Calculated properties

crystal	symmetry	case	theory	remark	result
N_O point defect close to the interface of amorphous Al₂O₃ on amorphous InGaZnO₄	-	1.8 Å deep in the a-InGaZnO₄ layer measured from interface 2, bonded to 2 In and 2 Zn	HSE06	one site in one model; one charge is only metastable; the glass itself may hold the carrier; includes a wider rearrangement of the stack; not converged with the cell's size; an unsure charge correction; this method missed its lab check	thermodynamic transition level ε(+3/+2) relative to the valence band maximum of amorphous Al₂O₃ 3.09 eV; trap depth below the conduction band of amorphous Al₂O₃, +3/+2 transition 2.34 eV
pristine W(110)	-	band of the symmetric W-O stretch of O bonded to Mo and two W (mixed with the Mo-O stretch of O bonded to Mo and two W; one mode per cell) at the reacting site before the step MoO2Cl* → MoO2* + Cl* (earlier: MoO2Cl2 dissociates at its bond to Cl), 1.1 nm² surface cell	r²SCAN+rVV10	other bonds also changed, which the equation doesn't show	average length of the stretching bonds 2.073 Å; longitudinal interatomic force constant (Cartesian IFC) of the bond 7.1 eV/Å²; portion of the band attributable to the stated motion 69 %
4H-SiC	P6₃mc, No. 186	S substituting for C neighboring vanadium substituting for Si, ground-state configuration in each charge state	r2SCAN	not checked against measurements	E(1+/0) - E_VBM 2.45 eV; pressure coefficient of the (+1/0) charge transition level with respect to the valence band edge 7 meV/GPa; pressure coefficient of the depth of the (+1/0) charge transition level below the conduction band edge -4 meV/GPa
bixbyite In₂O₃	Ia-3, No. 206	C–Ti defect pair (C_O–Ti_In), charge +1, on the In site with 6 O at 2.13 to 2.23 Å, atom: Ti with 1 C at 1.94 Å and 5 O at 2.00 to 2.10 Å, part of the defect	r²SCAN ΔSCF	such values missed their lab check, which had only other elements; less sure, as charge may have moved towards the hole	Ti 2p core-level binding energy shift relative to substitutional Ti on the In site in charge state +1 -1.66 eV; core-hole screening contribution to the Ti 2p binding-energy shift with respect to substitutional Ti_In with charge +1 -0.19 eV
Si–O bond-breaking reaction of the OH⁻ anion with the titanium silicate cluster SiF₃-OTi(OH)₃ in water	-	associative attack at 1 molar etchant, with 3 more water molecules included explicitly	ωB97M-V/C-PCM//B3LYP-D4	this method missed its lab check; the metal has fewer neighbors than in many solids, so may react far more easily than its film; the metal may hold too few waters; forms with a further bridge, which can be much lower, were left out	Gibbs energy of activation at 25 °C taken as the largest increase from the reactants or any preceding minimum 55.3 kJ/mol; log10 of the Eyring rate constant per bond (s⁻¹) at 25 °C and 1 M etchant 3.1
bare Cu(111) surface	-	O atom (in C4FeO4; bonded to C; one of 4 alike) of reacted Fe(CO)5 (split into C4FeO4 (on Cu) and CO (on Cu)), coverage 1.14 × 10¹⁴ cm⁻²	PBEsol ΔSCF on r²SCAN+rVV10 geometries	not checked against measurements; other products may be lower	ΔE_B(O 1s) + Φ(adsorbate-free surface), relative to the average over 5 O bonded to C in gaseous Fe(CO)₅ -3.49 eV
non-polar orthorhombic (Pbcn) HfO2 with Ba on 6.25% of the cation sites and W on 6.25% of the cation sites	-	stress-free, one quasi-random Hf28Ba2W2O64 cell	LDA	not checked against measurements	energy above the polar orthorhombic phase (Pca2_1) 42.8 meV per formula unit
AlH₂(CH₃)* → AlH(CH₃)* + H* on η2-CuAl(001) (Al/Cu-terminated, axis convention b < c < a)	-	-	rev-vdW-DF2	this method puts whole depositions too far uphill	reaction energy at infinite separation of the adsorbed species 0.17 eV